r2SCAN+rVV10 gives bis(acetylacetonato)dioxomolybdenum adsorbed on a full inhibitor layer of acetylacetone (enol) (bound by Hacac + NH2* → C5H7O2* + NH3; 3.4 per nm²), less one molecule per cell, on amorphous Si3N4, surface groups: 4.3 NH2/nm² + 4.3 NH/nm² (1.16 nm² cell) (remark: not checked against measurements; crowded by its periodic images; one patch of a glass that a learned potential made; the slab has a lower form) a molecular adsorption energy (negative if bound) of -1.13 eV. B2GP-PLYP-D3(BJ)//ωB97X-D3(BJ) gives AuS(g) + e⁻ → Au(g) + S⁻(g) (remark: not checked against measurements; includes a large, rough spin-orbit shift) a thermochemical threshold energy at 0 K of 0.65 eV. rev-vdW-DF2 gives the reaction CCHCHCHCHC* → 2 CHCHC* on Si-terminated Mo3Si(110) (remark: not checked against measurements) a reaction energy (each species adsorbed separately) of -0.58 eV. rev-vdW-DF2 predicts that inward C diffusion at Rh(100) (1.7 C atoms/nm², from its most stable site up to 2.15 Å deep to that 2.15 to 4.3 Å deep) has an overall barrier (without zero-point energy) of 1.75 eV, a zero-point correction to the barrier of -0.01 eV and a rate prefactor (300 °C) of 7.1e+12 s⁻¹.